Simulation summary

* ScPd$_6$Sb [P4/mmm, tetragonal], +2.4% biaxial strain in the (100) plane, other dimensions held: PBEsol density of states within about 0.2 eV of the Fermi level 0.343 states/eV per atom, energy relative to the unstrained cell 20.73 meV/atom, mean in-plane stress, positive in tension 8.375 GPa